First-principles data

With DD-PBE0, we obtain for N on O's site in amorphous InGaZnO4 (cooled at 270 K/ps) (at an O site originally bonded to Ga at 1.87 Å, Ga at 1.92 Å, In at 2.18 Å, Zn at 2.22 Å) (remark: a learned potential made the glass; not checked against measurements, and a related check on crystals missed; one site in one model; may include the glass's own relaxation) an Ec − ε(+/−) of 1.32 eV and an ε(+/−) − Ev of 1.96 eV.